{"compound": "SrCdSbBr", "space_group": "R-3m", "system": "Se substituting for Sb, 1 in 8", "method": "HSE06+D3(BJ)", "computed HOMO-LUMO gap [eV]": 0.000}
{"compound": "monoclinic TiCu7Al5", "space_group": "C2", "system": "aluminum-site silicon (next to 6 Cu), 1 out of 10", "method": "r²SCAN", "D(E) averaged from about 0.4 eV below to about 0.4 eV above EF [states/eV per atom]": 0.332}
{"compound": "ilmenite-type sodium manganese trichloride", "system": "(10-11) face, d_slab = 16.2 Å", "method": "r²SCAN", "magnetization M [Bohr magnetons per atom]": 1.0}
{"compound": "rocksalt gallium(III) nitride", "space_group": "Fm-3m", "system": "gallium-site beryllium, 1 out of 27", "method": "PBEsol", "substitution energy [eV]": 0.3}
{"compound": "cubic YPtPdIn", "space_group": "F-43m", "system": "platinum-site zinc, 1 out of 8", "method": "PET-MAD-S 1.6 (machine-learned potential)", "substitution energy [eV]": 1.3}
{"compound": "Pt3Cu", "space_group": "Cmmm", "system": "neutral Cu-on-Pt antisite (next to 4 Cu and 8 Pt), 32-atom cell", "method": "HSE06", "D(E) averaged from about 0.4 eV below to about 0.4 eV above EF [states/eV per atom]": 0.600}
{"compound": "PbO2", "space_group": "Pnnm", "system": "(001) surface, 8.5 Å film", "method": "HSEsol+SOC", "computed band gap Eg [eV]": 1.0, "lab value": "bulk PbO2 (β, P42/mnm): optical gap 1.7 eV"}
{"compound": "monoclinic ZnBi2F8", "space_group": "C2/m", "method": "SG4", "computed widest DOS gap near the Fermi level EF [eV]": 4.631, "computed HOMO-LUMO gap [eV]": 4.631}
{"compound": "tetragonal Cd2SnSiP4", "space_group": "I-4", "system": "(100) face, d_slab = 5.8 Å", "method": "MS1", "E_vac − E_VBM [eV]": 4.9}
{"compound": "tetragonal Ti2Pd2Ni2InAl", "space_group": "P-4m2", "system": "palladium-site silver, 1 out of 8", "method": "PBEsol", "D(E) averaged from about 0.4 eV below to about 0.4 eV above EF [states/eV per atom]": 0.745}
{"compound": "cubic La6In2C", "space_group": "Fm-3m", "method": "LDA", "D(E) averaged from about 0.4 eV below to about 0.4 eV above EF [states/eV per atom]": 0.952}
{"compound": "RhCuSe4", "space_group": "P2/m", "system": "Zn substituting for Cu, 1 in 4", "method": "r²SCAN", "substitution energy [eV]": -0.2}
{"compound": "tetragonal Ba2MgAg3Zn4", "space_group": "P-4m2", "system": "neutral silver monovacancy (4-fold site), supercell size: 30 atoms", "method": "PBEsol", "D(E) averaged from about 0.4 eV below to about 0.4 eV above EF [states/eV per atom]": 0.573}
{"compound": "LiDySe2", "space_group": "R-3m", "method": "EV93", "D(E) averaged from about 0.2 eV below to about 0.2 eV above EF [states/eV per atom]": 1.136, "Fermi-surface average of vF [10⁵ m/s]": 0.667, "degree of spin polarisation around EF [%]": -96.44, "largest single-site spin moment (m_max) [μ_B]": 4.718}
{"compound": "CoAg3Zn4", "space_group": "P4/mmm", "system": "(110) surface, 6.0 Å film", "method": "PBEsol", "specific surface energy [J/m^2]": 1.4}
{"compound": "orthorhombic CaCoOS", "space_group": "Cmc21", "system": "neutral hydrogen interstitial defect, supercell size: 32 atoms", "method": "r²SCAN", "largest displacement of a host atom [Å]": 0.479}